Computed values

## amorphous InGaZnO₄, Zn atom (bonded to 3 O; 3.86 Å from the defect) at an O vacancy holding one H (charge -1; as H on metal; the missing O was bonded to 3 In and 1 Zn; nearest metals Zn at 1.6 Å, In at 1.9 Å, In at 2.4 Å, In at 2.4 Å and Ga at 3.5 Å)
HSE06 on r2SCAN geometries results
remark: such values missed their lab check; a learned potential made the glass; metals trap two of the electrons, and in HSE06 such forms are almost never as stable as charge +1
zinc-67 quadrupolar coupling C_Q: 50.0 MHz